DFT results

[LAK] HfZrTiSiO8 (space group Imm2) (remark: doubtful: it includes the strain energy of another functional's geometry): enthalpy of mixing ΔH_mix from the Imm2 end members HfZrTi2O8 and HfZrSi2O8 = 3.880 meV atom⁻¹